First-principles data

compound & symmetry & theory & K rms displacement from equilibrium along a, ⟨u_a²⟩^(1/2), at 298 K [Å] & u$_{rms}$(K) along b at 298 K [Å] & √⟨u_c²⟩ of K at 298 K [Å] & Ba rms displacement from equilibrium along a, ⟨u_a²⟩^(1/2), at 298 K [Å] & u$_{rms}$(Ba) along b at 298 K [Å] & √⟨u_c²⟩ of Ba at 298 K [Å] \\
\hline
KBaPO$_{4}$ (potassium barium phosphate) & Pnma & DFT-r2SCAN & 0.145 & 0.113 & 0.128 & 0.082 & 0.100 & 0.087 \\